Formula & Symmetry & Functional & Result \\
\hline
Sn$_{3}$Ge$_{3}$Si & P1 & GGA-PBEsol & a-axis lattice constant 4.242 Å; cell length b 4.243 Å; c 24.59 Å \\
YPdAs$_{2}$ & C2/m & r²SCAN & a-axis lattice constant 5.733 Å; cell length b 5.733 Å; c 10.01 Å \\
VNi$_{3}$Se$_{4}$ & P$\bar{4}$3m & GGA-PBEsol & a-axis lattice constant 5.327 Å \\
Ni$_{2}$CuAl$_{5}$ & R3m & r²SCAN & a-axis lattice constant 2.773 Å; c 48.99 Å; crystallographic density D$_{x}$ 4.823 g/cm3; average nearest-neighbor distance 2.498 Å; minimum interatomic distance 2.407 Å \\